Calculated properties

PET-OMat-S (machine-learned potential) run on PtCu3Al6 (space group P3m1), +2.4% (0001) biaxial strain finished: E_strain = 12.19 meV atom⁻¹, mean in-plane stress σ∥ (positive = tensile) = 5.145 GPa
r2SCAN+D3(BJ) run on C12H16CdN2S8 (space group C2/m), -1.6% (010) biaxial strain finished: E_strain = 0.682 meV atom⁻¹, mean in-plane stress σ∥ (positive = tensile) = -0.462 GPa